Ag5Pt (Pmmm) by vdW-DF-cx -> volume 17 Å³ per atom
S2 Se2 Sn1 Ti1 (P3m1, no. 156), at 4 GPa by TPSSh -> calculated smallest direct gap 0.636 eV
B2 ruthenium aluminide, -0.75% biaxial strain in the (110) plane by GGA-PBEsol -> lowest optical phonon at the zone centre (negative if imaginary) 319.1 cm⁻¹
Ba3Sc2Cu2O5Te2 (I4/mmm) by HISS -> volume 19 Å³ per atom